{"formula": "LaCu2Ge2", "sg": "I4/mmm", "xc": "PBEsol", "DOS near EF (about ±0.2 eV) [states/eV per atom]": 0.284}
{"formula": "WPt", "sg": "Pmma", "case": "using the TaPt cell parameters", "xc": "r²SCAN+SOC", "DOS near EF (about ±0.2 eV) [states/eV per atom]": 0.645, "average Fermi velocity [10⁵ m/s]": 3.827}
{"formula": "AgNi2Sn", "sg": "P4/mmm", "xc": "AM05", "DOS near EF (about ±0.2 eV) [states/eV per atom]": 0.642, "average Fermi velocity [10⁵ m/s]": 3.545}
{"formula": "ZrCo2P2", "sg": "P-3m1", "xc": "vdW-DF3-opt2", "DOS near EF (about ±0.2 eV) [states/eV per atom]": 0.836}
{"formula": "elemental bismuth", "sg": "I4/mmm", "xc": "PBEsol+D3", "DOS near EF (about ±0.2 eV) [states/eV per atom]": 0.708, "average Fermi velocity [10⁵ m/s]": 12.84}
{"formula": "LaAg2Al2", "sg": "I4/mmm", "case": "+3% uniaxial strain along [110]", "xc": "vdW-DF3-opt2", "DOS near EF (about ±0.2 eV) [states/eV per atom]": 0.571, "energy relative to the unstrained structure [meV atom⁻¹]": 3.561, "axial stress under uniaxial loading (tensile positive) [GPa]": 1.802}
{"formula": "SrRu2GeAs", "sg": "I4mm", "case": "+3% biaxial strain in the (001) plane, other dimensions held", "xc": "SCAN", "DOS near EF (about ±0.2 eV) [states/eV per atom]": 0.488}
{"formula": "delafossite PdCoO2", "sg": "R-3m", "case": "+1.6% biaxial strain in the (10-10) plane, other dimensions held", "xc": "HSEsol+SOC", "DOS near EF (about ±0.2 eV) [states/eV per atom]": 0.078, "energy relative to the unstrained structure [meV atom⁻¹]": 10.54, "avg. in-plane stress (+ = tension) [GPa]": 10.27}
{"formula": "ordered PbGe0.75Sn0.25", "sg": "P3m1", "xc": "vdW-DF2", "DOS near EF (about ±0.2 eV) [states/eV per atom]": 0.416}
{"formula": "Hf6PtAl2", "sg": "P-62m", "case": "at a pressure of 8 GPa", "xc": "LAK", "DOS near EF (about ±0.2 eV) [states/eV per atom]": 0.640}
{"formula": "BaSr2SnN", "sg": "P4/mmm", "xc": "LDA", "DOS near EF (about ±0.2 eV) [states/eV per atom]": 0.922}
{"formula": "Ti2S2SeTe", "sg": "P3m1", "xc": "r²SCAN+rVV10", "DOS near EF (about ±0.2 eV) [states/eV per atom]": 0.380}
{"formula": "MoB3", "sg": "R-3m", "case": "+2.4% biaxial strain in the (0001) plane, other dimensions held", "xc": "PBEsol", "DOS near EF (about ±0.2 eV) [states/eV per atom]": 0.123, "energy relative to the unstrained structure [meV atom⁻¹]": 22.47, "avg. in-plane stress (+ = tension) [GPa]": 15.75}
{"formula": "ScPtNiZn", "sg": "I-4m2", "xc": "SCAN+rVV10", "DOS near EF (about ±0.2 eV) [states/eV per atom]": 0.332, "average Fermi velocity [10⁵ m/s]": 6.237}
{"formula": "HfWCu4", "sg": "F-43m", "xc": "HSE03", "DOS near EF (about ±0.2 eV) [states/eV per atom]": 0.543, "spin polarization near the Fermi level [%]": -24.30, "maximum spin magnetic moment on a single atom [μB]": 1.847}
{"formula": "PtCu2Al", "sg": "Pmm2", "xc": "HISS", "DOS near EF (about ±0.2 eV) [states/eV per atom]": 0.252, "average Fermi velocity [10⁵ m/s]": 9.782}
{"formula": "Ba2LaPdO6", "sg": "Fm-3m", "xc": "r²SCAN+rVV10", "DOS near EF (about ±0.2 eV) [states/eV per atom]": 0.854}
{"formula": "TiNbCN", "sg": "I-4m2", "xc": "SCAN", "DOS near EF (about ±0.2 eV) [states/eV per atom]": 0.361}
{"formula": "IrRu", "sg": "R-3m", "xc": "PBEsol", "DOS near EF (about ±0.2 eV) [states/eV per atom]": 0.890, "average Fermi velocity [10⁵ m/s]": 7.092, "ħω_p (directional average) [eV]": 9.944, "ħω_p,ab [eV]": 10.12, "intraband plasma energy for polarisation parallel to the c axis [eV]": 9.584, "directionally averaged resistivity–mean free path product [10⁻¹⁶ Ω m²]": 4.013}
{"formula": "MoNbCN", "sg": "P21/m", "case": "using the TiNbCN cell parameters", "xc": "r2SCAN", "DOS near EF (about ±0.2 eV) [states/eV per atom]": 0.392}
{"formula": "MoGaO4", "sg": "Cmmm", "xc": "HSE06", "DOS near EF (about ±0.2 eV) [states/eV per atom]": 0.079, "Hill shear modulus [GPa]": 125.3, "polycrystalline Young's modulus (Hill) [GPa]": 321.6, "Poisson's ratio (Hill)": 0.283, "longitudinal sound speed in the polycrystalline material [km/s]": 8.201, "transverse sound velocity vt of the polycrystalline aggregate [km/s]": 4.514}
{"formula": "Ga2AlBSb4", "sg": "P3m1", "case": "+2% biaxial strain in the (0001) plane", "xc": "OFR2", "DOS near EF (about ±0.2 eV) [states/eV per atom]": 0.049, "energy relative to the unstrained structure [meV atom⁻¹]": 7.294, "avg. in-plane stress (+ = tension) [GPa]": 2.425}
{"formula": "Y2Ir2Cu", "sg": "Immm", "xc": "LAK", "DOS near EF (about ±0.2 eV) [states/eV per atom]": 0.552}
{"formula": "Ti3Ru", "sg": "Pm-3n", "xc": "r2SCAN", "DOS near EF (about ±0.2 eV) [states/eV per atom]": 1.339}